Calculated properties

AgAlF₅K (Pmmm) was studied in DFT-PBEsol, where its highest phonon frequency at q = 0 for the cell used in the calculation equals 636.2 cm⁻¹.
Within PET-MAD-S 1.6 (machine-learned potential), CrO₁₂TeW₂ (Pm) is found to have a highest phonon frequency at q = 0 for the cell used in the calculation of 1046 cm⁻¹.
Within PET-MAD-S 1.6 (machine-learned potential), AlIn₃N₄ (Pm3̄m) is found to have a highest phonon frequency at q = 0 for the cell used in the calculation of 566.7 cm⁻¹.
LaInO3 (R-3c) was studied in revPBE, where its highest phonon frequency at q = 0 for the cell used in the calculation equals 590.4 cm⁻¹.
B₄Ir₆LaTh (P6/mmm) was studied in PET-MAD-S 1.6 (machine-learned potential), where its highest phonon frequency at q = 0 for the cell used in the calculation equals 670.3 cm⁻¹ and its ThIr₃B₂–LaIr₃B₂ mixing energy (P6/mmm endmembers as reference) equals -2.578 meV per atom.
A freestanding sheet of Al₄O₂SeTe was studied in MACE-MPA-0+D3(BJ) (machine-learned potential) (remark: doubtful: it relaxed to a cell whose proportions differ from the given one's by over 8%), where its highest phonon frequency at q = 0 for the cell used in the calculation equals 580.4 cm⁻¹.
layered LiO₂Rh was studied in DFT-PBE, where its highest phonon frequency at q = 0 for the cell used in the calculation equals 518.8 cm⁻¹.
Mg₅S₆Zn (P31m) was studied in DFT-PBEsol, where its highest phonon frequency at q = 0 for the cell used in the calculation equals 355.6 cm⁻¹ and its ZnS–MgS mixing energy (P63mc endmembers as reference) equals 6.121 meV per atom.
CdTe₂Zn (P4̄m2) was studied in MACE-MPA-0 (machine-learned potential), where its highest phonon frequency at q = 0 for the cell used in the calculation equals 152.2 cm⁻¹ and its ZnTe–CdTe mixing energy (F4̄3m endmembers as reference) equals 11.33 meV per atom.
Within MACE-MPA-0 (machine-learned potential), Ba₃CaN₄Zn₂ (Amm2) is found to have a highest phonon frequency at q = 0 for the cell used in the calculation of 669.5 cm⁻¹.
A freestanding sheet of Ge₃MgO₄ was studied in DFT (LDA), where its highest phonon frequency at q = 0 for the cell used in the calculation equals 655.5 cm⁻¹.
Within DFT-PBE, Al₃GaP₄ (P4̄3m) is found to have a highest phonon frequency at q = 0 for the cell used in the calculation of 425.1 cm⁻¹ and a GaP–AlP mixing energy (F4̄3m endmembers as reference) of 2.252 meV per atom.
Within SevenNet-l3i5 (machine-learned potential), BrCl₅Rb₂Sn (I4mm) is found to have a highest phonon frequency at q = 0 for the cell used in the calculation of 278.5 cm⁻¹ and a Rb₂SnBr₆–Rb₂SnCl₆ mixing energy (Fm3̄m endmembers as reference) of 2.468 meV per atom.
Within DFT-PBE, SiGe2N4 (Fd-3m) is found to have a highest phonon frequency at q = 0 for the cell used in the calculation of 831.2 cm⁻¹ and a Ge₃N₄–Si₃N₄ mixing energy (Fd3̄m endmembers as reference) of 83.45 meV per atom.
A sheet of InBiBr6 was studied in DFT-PBEsol, where its highest phonon frequency at q = 0 for the cell used in the calculation equals 202.7 cm⁻¹.
Br₂CaCl₂Sr (R3m) was studied in MACE-MPA-0 (machine-learned potential), where its highest phonon frequency at q = 0 for the cell used in the calculation equals 167.5 cm⁻¹.
Within SevenNet-0 (machine-learned potential), GaO₇PSc₂ (Cm) is found to have a highest phonon frequency at q = 0 for the cell used in the calculation of 1080 cm⁻¹.
In₄MgO₈Zn (F4̄3m) was studied in r2SCAN+D4, where its highest phonon frequency at q = 0 for the cell used in the calculation equals 602.1 cm⁻¹ and its MgIn₂O₄–ZnIn₂O₄ mixing energy (Fd3̄m endmembers as reference) equals -0.878 meV per atom.
Within DFT-PBEsol, CaGeO₂SnSr₅ (Amm2) is found to have a highest phonon frequency at q = 0 for the cell used in the calculation of 331.7 cm⁻¹ and a Sr₆SnGeO₂–Ca₆SnGeO₂ mixing energy (P4/mmm endmembers as reference) of 6.526 meV per atom.
Within DFT-PBE, SnPbS2 (P4/mmm) is found to have a highest phonon frequency at q = 0 for the cell used in the calculation of 130.4 cm⁻¹.
Within DFT-PBE, ClI₅Rb₂Sn (I4mm) is found to have a highest phonon frequency at q = 0 for the cell used in the calculation of 243.4 cm⁻¹.
Within PET-OMat-S (machine-learned potential), CsF₆HgMnRb (F4̄3m) is found to have a highest phonon frequency at q = 0 for the cell used in the calculation of 389.9 cm⁻¹.
AlGaB10N10As2 (P1) was studied in PBE+D3(BJ) (remark: doubtful: it relaxed to a cell whose proportions differ from the given one's by over 8%), where its highest phonon frequency at q = 0 for the cell used in the calculation equals 1395 cm⁻¹ and its AlB₅N₅As–GaB₅N₅As mixing energy (Cm endmembers as reference) equals -4.859 meV per atom.
Within DFT (LDA), zinc-blende GeC (F-43m) is found to have a highest phonon frequency at q = 0 for the cell used in the calculation of 775.2 cm⁻¹ and an enthalpy of mixing ΔH_mix with respect to pure Fd3̄m carbon and Fd3̄m germanium of 388.1 meV per atom.